Simulation summary

1. reaction Ir(EtCp)(cod)* → Ir(cyclo[CCH2CH2CHCHCH2CH2CH])(EtCp)* + H* on Ir(211), cod: 1,5-cyclooctadiene: harmonic transition-state theory on RPBE//rev-vdW-DF2 (remark: an adsorbate's ring lies on the surface, and has nearly left its metal) log10 of the forward rate constant in s⁻¹ (200 °C) 13.0, log10 of the forward rate constant in s⁻¹ (300 °C) 13.1, log10 of the forward rate constant in s⁻¹ (400 °C) 13.1, log10 of the backward rate constant in s⁻¹ (300 °C, per site at unit coverages) -4.9
2. step CH3OH* + Cl* → CH3O* + HCl* on Rh(211) with a preadsorbed Cl coverage of 5.6 nm⁻², 1.07 nm² cell: harmonic transition-state theory on RPBE//rev-vdW-DF2 log10 of the forward rate constant in s⁻¹ (200 °C, per site at unit coverages) 3.0, log10 of the forward rate constant in s⁻¹ (300 °C, per site at unit coverages) 4.7, log10 of the forward rate constant in s⁻¹ (400 °C, per site at unit coverages) 5.9, log10 of the backward rate constant in s⁻¹ (300 °C, per site at unit coverages) 10.3
3. reaction RuO(cymene)* → Ru(cymene)* + O* on Ru(10-11), cymene: p-cymene: harmonic transition-state theory on optB88-vdW//rev-vdW-DF2 (remark: the same calculation in rev-vdW-DF2 missed its lab check on barriers; an adsorbate's ring lies on the surface, and has nearly left its metal) log10 of the forward rate constant in s⁻¹ (200 °C) 9.3, log10 of the forward rate constant in s⁻¹ (300 °C) 10.0, log10 of the forward rate constant in s⁻¹ (400 °C) 10.5
4. the reaction MoOF4* → MoF4* + O* on Mo(110) precovered with 10.7 O per nm², 1.12 nm² cell: harmonic transition-state theory on RPBE//rev-vdW-DF2 (remark: the layer rearranges into a higher form than its reference, and a lower one may exist; an adsorbed state may be short-lived; the layer has a lower arrangement that the search missed; may be too fast, as any rise to the separated fragments isn't counted; the reactant is unbound in this method, so this means little) log10 of the forward rate constant in s⁻¹ (200 °C) 1.7, log10 of the forward rate constant in s⁻¹ (300 °C) 3.6, log10 of the forward rate constant in s⁻¹ (400 °C) 5.0
5. the reaction CH3F* → CH3* + F* on Al/Ru-terminated RuAl(110): harmonic transition-state theory on rev-vdW-DF2 (remark: this method missed its lab check on barriers; the saddle is mainly another motion than the bond's breaking; further bonds break past the saddle) log10 of the forward rate constant in s⁻¹ (200 °C) 8.1, log10 of the forward rate constant in s⁻¹ (300 °C) 8.7, log10 of the forward rate constant in s⁻¹ (400 °C) 9.2, log10 of the backward rate constant in s⁻¹ (300 °C, per site at unit coverages) -3.7, log10 of the reaction probability per collision from the gas (300 °C) -3.7